Calculations on HfSnS$_{4}$ [Cmmm] (+0.75% biaxial strain in the (001) plane) with MACE-MPA-0 (machine-learned potential) yield a volume of 23 Å³/atom. Calculations on beta1-trinickel silicide with vdW-DF-C09 yield a volume of 10 Å³/atom.